Simulation summary

compound  system  theory  remark  result
germanium  complex formed by a substitutional nitrogen dopant and an interstitial oxygen atom, at the measured lattice, charge 0, C1 symmetry, local vibrational mode: the highest of 4, an asymmetric Ge-O-Ge stretch  DFT-HSE06  the cell may be too small  harmonic frequency calculated in the 64-atom host supercell with one k-point 867 cm^-1
Ru(0001) surface with a (2×2) overlayer of O in hcp hollows at 0.25 ML coverage  band of the in-plane vibration of H bonded to three Ru (the lower in wavenumber of 2 such; one mode per cell) at the reacting site after the step RuCp2 → C10H9Ru* + H* (RuCp2 dissociates at a C-H bond of a ring), 1.0 nm² cell  DFT-PBEsol  such values missed their lab check in r2SCAN+rVV10; the product may have lower forms  harm. freq. 733 cm^-1